Computed values

Q: What does r2SCAN+U and HSE06 give for MoSi2O6 (C2/c) (remark: has imaginary modes)?
A: The high-frequency relative permittivity is 3.33, the real part of the refractive index is 1.83, the optical birefringence is 0.033, the optical reflectivity at photon energies below Eg is 0.085, the high-frequency polarizability α∞ is 11.5 Å³ per formula unit and the highest polar longitudinal optical phonon frequency is 1213 1/cm.

Task: estimate the r2SCAN and r2SCAN+rVV10 result for Sr3Se2S (P-3m1, trigonal).
Answer: high-frequency relative permittivity 4.59, ionic dielectric constant 5.61, real part of the refractive index 2.14, optical birefringence 0.002, optical reflectivity at photon energies below Eg 0.132 and high-frequency polarizability α∞ 22.9 Å³ per formula unit

Q: What does HSE give for beta-MgCl2 (P-3m1, trigonal)?
A: The high-frequency relative permittivity is 2.76, the real part of the refractive index is 1.66, the optical birefringence is 0.070, the optical reflectivity at photon energies below Eg is 0.062 and the high-frequency polarizability α∞ is 5.84 Å³ per formula unit.
Measurements on MgCl2 (chloromagnesite) find a refractive index of 1.675 (at 589 nm, anisotropic crystal).

Task: estimate the HSE result for Mo2WTe2Se4 (P3m1, trigonal).
Answer: high-frequency relative permittivity 12.6, real part of the refractive index 3.56, optical birefringence 1.563, optical reflectivity at photon energies below Eg 0.315 and high-frequency polarizability α∞ 39.1 Å³ per formula unit

Task: estimate the HSE result for HgRb6S4 (P6_3mc, hexagonal).
Answer: high-frequency relative permittivity 3.53, real part of the refractive index 1.88, optical birefringence 0.016, optical reflectivity at photon energies below Eg 0.093 and high-frequency polarizability α∞ 39.8 Å³ per formula unit

Q: What does r2SCAN+U+rVV10 and HSE06 give for CoP2F12 (P-1, triclinic)?
A: The high-frequency relative permittivity is 2.03, the ionic dielectric constant is 2.19, the real part of the refractive index is 1.42, the optical birefringence is 0.012, the optical reflectivity at photon energies below Eg is 0.030 and the high-frequency polarizability α∞ is 9.98 Å³ per formula unit.

Q: What does HSE give for Ba2PN3 (P-1, triclinic)?
A: The high-frequency relative permittivity is 4.83, the real part of the refractive index is 2.20, the optical birefringence is 0.191, the optical reflectivity at photon energies below Eg is 0.140 and the high-frequency polarizability α∞ is 13.8 Å³ per formula unit.

Q: What does HSE give for Rb6Te2O9 (C2/c, monoclinic)?
A: The high-frequency relative permittivity is 2.57, the real part of the refractive index is 1.60, the optical birefringence is 0.022, the optical reflectivity at photon energies below Eg is 0.054 and the high-frequency polarizability α∞ is 29.0 Å³ per formula unit.

Q: What does r2SCAN and r2SCAN+rVV10 give for Si2TeSe3 (Cm, monoclinic)?
A: The high-frequency relative permittivity is 5.28, the ionic dielectric constant is 1.27, the real part of the refractive index is 2.30, the optical birefringence is 0.528, the optical reflectivity at photon energies below Eg is 0.155 and the high-frequency polarizability α∞ is 25.3 Å³ per formula unit.

Q: What does PBEsol+U give for Ru2Ba6ON6 (R-3, rhombohedral)?
A: The high-frequency relative permittivity is 12.3, the ionic dielectric constant is 13.7, the real part of the refractive index is 3.51, the optical birefringence is 0.428, the optical reflectivity at photon energies below Eg is 0.310 and the high-frequency polarizability α∞ is 58.3 Å³ per formula unit.

Q: What does HSE give for wülfingite (ZnO2H2)?
A: The high-frequency relative permittivity is 2.45, the real part of the refractive index is 1.56, the optical birefringence is 0.006, the optical reflectivity at photon energies below Eg is 0.049 and the high-frequency polarizability α∞ is 4.04 Å³ per formula unit.
Experiment gives it a refractive index of 1.572 (wülfingite, at 589 nm, least principal value).

Task: estimate the r²SCAN result for ZrRhBi (F-43m).
Answer: high-frequency relative permittivity 17.3, ionic dielectric constant 6.85, real part of the refractive index 4.16, optical birefringence 0.000, optical reflectivity at photon energies below Eg 0.375 and high-frequency polarizability α∞ 13.2 Å³ per formula unit

Q: What does HSE give for TiNaKO3 (C2/c, monoclinic)?
A: The high-frequency relative permittivity is 2.99, the real part of the refractive index is 1.73, the optical birefringence is 0.203, the optical reflectivity at photon energies below Eg is 0.071 and the high-frequency polarizability α∞ is 8.12 Å³ per formula unit.

Q: What does HSE give for beta-CeKF4?
A: The high-frequency relative permittivity is 2.30, the real part of the refractive index is 1.52, the optical birefringence is 0.044, the optical reflectivity at photon energies below Eg is 0.042 and the high-frequency polarizability α∞ is 6.72 Å³ per formula unit.

Q: What does r2SCAN and HSE06 give for Sr2EuSbO6 (P21/c)?
A: The high-frequency relative permittivity is 3.66, the ionic dielectric constant is 13.0, the real part of the refractive index is 1.91, the optical birefringence is 0.010, the optical reflectivity at photon energies below Eg is 0.098 and the high-frequency polarizability α∞ is 16.2 Å³ per formula unit.

Q: What does r²SCAN give for Mg4SrBa3F16 (Cm, monoclinic)?
A: The high-frequency relative permittivity is 2.19, the ionic dielectric constant is 9.15, the real part of the refractive index is 1.48, the optical birefringence is 0.027, the optical reflectivity at photon energies below Eg is 0.038 and the high-frequency polarizability α∞ is 23.2 Å³ per formula unit.

Q: What does r2SCAN+U and HSE06 give for NiMgP4O12 (C2/c, monoclinic)?
A: The high-frequency relative permittivity is 2.57, the ionic dielectric constant is 2.79, the real part of the refractive index is 1.60, the optical birefringence is 0.018, the optical reflectivity at photon energies below Eg is 0.054 and the high-frequency polarizability α∞ is 17.2 Å³ per formula unit.

Q: What does r²SCAN give for Ca2P2Se6 (P2_1/c, monoclinic)?
A: The high-frequency relative permittivity is 6.13, the ionic dielectric constant is 5.13, the real part of the refractive index is 2.48, the optical birefringence is 0.059, the optical reflectivity at photon energies below Eg is 0.180 and the high-frequency polarizability α∞ is 38.1 Å³ per formula unit.

Task: estimate the HSE result for Sn4Cu3CaO12 (Im-3, cubic).
Answer: high-frequency relative permittivity 4.24, real part of the refractive index 2.06, optical birefringence 0.000, optical reflectivity at photon energies below Eg 0.120 and high-frequency polarizability α∞ 27.9 Å³ per formula unit

Task: estimate the r²SCAN result for tetragonal scheelite NbLuO4.
Answer: high-frequency relative permittivity 4.59, ionic dielectric constant 15.8, real part of the refractive index 2.14, optical birefringence 0.078, optical reflectivity at photon energies below Eg 0.132 and high-frequency polarizability α∞ 9.27 Å³ per formula unit

Q: What does HSE give for Sc2Cu2Ba3O5S2 (I4/mmm, tetragonal)?
A: The high-frequency relative permittivity is 4.94, the real part of the refractive index is 2.22, the optical birefringence is 0.082, the optical reflectivity at photon energies below Eg is 0.144 and the high-frequency polarizability α∞ is 31.6 Å³ per formula unit.

Task: estimate the r2SCAN+rVV10 and HSE06 result for VAlLa3Se7 (P6_3, hexagonal).
Answer: high-frequency relative permittivity 6.99, ionic dielectric constant 8.21, real part of the refractive index 2.64, optical birefringence 0.007, optical reflectivity at photon energies below Eg 0.203 and high-frequency polarizability α∞ 48.6 Å³ per formula unit

Q: What does HSE give for MoBa2O5 (I4mm, tetragonal)?
A: The high-frequency relative permittivity is 3.29, the real part of the refractive index is 1.81, the optical birefringence is 0.087, the optical reflectivity at photon energies below Eg is 0.084 and the high-frequency polarizability α∞ is 15.2 Å³ per formula unit.

Q: What does HSE give for AlScZnS4 (Imma, orthorhombic)?
A: The high-frequency relative permittivity is 5.98, the real part of the refractive index is 2.45, the optical birefringence is 0.036, the optical reflectivity at photon energies below Eg is 0.176 and the high-frequency polarizability α∞ is 20.2 Å³ per formula unit.